Calculated properties

Crystal & Symmetry & Functional & States at the Fermi level [per eV per atom] \\
\hline
Sc$_4$Au$_3$Al & R$\bar{3}$m, rhombohedral & r2SCAN & 0.56 \\
CaZnGa & P6$_3$/mmc, hexagonal & r2SCAN & 0.40 \\